DFT results

hcp-Ru STGB (20-21)[1-210] with Pd solute, solute on the Ru site 2.4 Å away from the interface plane, boundary area of 0.72 nm² per solute atom; DFT-r2SCAN (remark: this method missed its lab check); ΔE_seg (bulk Ru substitutional reference, negative = exothermic segregation) -0.07 eV